DFT results

1. PtTi4Al5 [P4/m], +2.4% [001] uniaxial strain, lateral dimensions fixed: vdW-DF-C09 mean density of states in a window of roughly ±0.2 eV centred on EF 0.614 states/eV per atom